Simulation summary

La4IrPTe2 (P2/m) by r2SCAN+rVV10 => crystal density 7.02 g/cm³